| compound | space group | system | theory | remark | density of states within about 0.4 eV of the Fermi level [states/eV per atom] |
|---|---|---|---|---|---|
| TaMoSe4 | P-6m2 | neutral vacant Mo site, biaxial ε∥ = -0.75% on (0001), 24 atoms/cell | PBE+D3(BJ) | - | 0.701 |
| Ge3C2S2 | P3 | neutral vacant S site (3-fold site), 28 atoms/cell | r2SCAN+D3(BJ) | doubtful: the cells may differ in a second way, such as a distortion that only some of them made, so their differences needn't come from the stated change | 0.195 |
| NbWSe4 | Pm | - | PBE+D3(BJ) | - | 0.452 |
| CuZnS2 | P3m1 | P on the S site (next to 1 Cu and 3 Zn), 12.5% P doping, +2% biaxial strain in the (0001) plane | RPBE | - | 0.614 |
| HfZrTiN3 | P3m1 | F on the N site (site 4 of 6), 16.7% F doping | DFT (LDA) | - | 0.443 |
| BaCuP | P63/mmc | - | PW91 | - | 0.220 |
| AgAl3 | C2/m | neutral vacant Al site (next to 3 Ag and 9 Al), 36 atoms/cell | DFT-PBE | - | 0.380 |
| TaSnSe4 | P-3m1 | neutral vacant Sn site, 24 atoms/cell | PBE+D3(BJ) | - | 0.628 |
| Pt8In2As | P4/mmm | Ag on the Pt site (site 3 of 3), 12.5% Ag doping | rVV10 | - | 0.306 |
| Si3C | P-4m2 | neutral vacant Si site (next to 4 Si), 32 atoms/cell | DFT-PBE | - | 0.099 |
| TaWS3Te | P3m1 | - | optB88-vdW | - | 0.396 |
| α-Ti3AlC2 | - | - | DFT-PBEsol | doubtful: the average over energy may be far from the value at the Fermi level itself, and can even change the other way | 0.320 |
| HfZr2AlC4 | Pmmm | neutral Al on the Hf site, 32 atoms/cell | DFT-PBEsol | - | 0.411 |
| ThNi2B2C | I4/mmm | - | DFT (r2SCAN) | - | 0.496 |
| SrCu2Sb2 | P4/nmm | - | DFT (r2SCAN) | - | 0.282 |
| ZrSi2-type HfGe2 | - | Bi on the Ge site (6-fold site), 25% Bi doping | optB86b-vdW | - | 0.458 |